[r2SCAN on HSE06 geometries] zinc blende GaAs, Ga on the As site complexed with substitutional N on the As site, charge state -1, total spin 1/2, approximate point group C1: total spin-up minus spin-down population of the As atoms = 0.40 electrons, total spin-up minus spin-down population of the Ga atoms = 0.60 electrons, total spin-up minus spin-down population of the N atoms = 0.00 electrons